Simulation summary

r2SCAN+rVV10 gives Mg4In15Bi (P4/mmm) a net magnetic moment of 0.0 μB/atom.